When S diffusion along the coincidence interface of Ir(111) with N-terminated wurtzite AlN(000-1) (4:3 surface unit cells, twist angle 30°, in-plane strain in AlN of 1% and 1%) is calculated with GGA-PBEsol (remark: the same calculation in r2SCAN missed its lab check; an idealized interface), the E_m(S_i) along [-101], interstitial or interstitialcy is 1.78 eV and the E_m(S_i) along [1-21], interstitial or interstitialcy is 1.78 eV.